Computed values

rock-salt EuS by r2SCAN+rVV10 -> shortest Eu–S bond length 2.92 Å
CuW0.5Mo0.5O4 (space group P-1), random alloy by r2SCAN -> heat of formation -1.72 eV atom⁻¹
hexagonal Ni2 Si3 (space group P63/mmc, #194), (0001)-oriented surface, outermost layer half a layer of Si, subsurface Ni by r2SCAN -> work function Φ 4.93 eV
spinel Mg2GeO4, magnesium-site aluminum, at the chemical potential limit most favorable to the defect by r2SCAN with HSE06 band edges (remark: further charges may be stable) -> formation energy with the Fermi level at midgap -0.56 eV
cubic C1 Mg2 (space group Fm-3m, #225), (110)-oriented surface, outermost layer half a layer of C1 Mg2, subsurface C1 Mg2 by r2SCAN -> ESS − EV (filled surface states) 0.27 eV, offset of the empty surface band minimum below the bulk CBM 0.13 eV, mean in-plane tensile surface stress 1.5 N/m
Sc4Se3S2 (space group C2/m), (101) surface, ending in Sc4Se3S2 over Sc4Se3S2 by r2SCAN -> surface energy σ 0.53 J/m^2
Rb2WS4 (space group Pnma), (100) surface, ending in S over Rb by r2SCAN+rVV10 -> surface energy σ 0.27 J/m^2
AlTi4N3 MAX phase by r2SCAN -> shortest Ti–N bond length 2.07 Å, shortest Al–Ti bond length 2.82 Å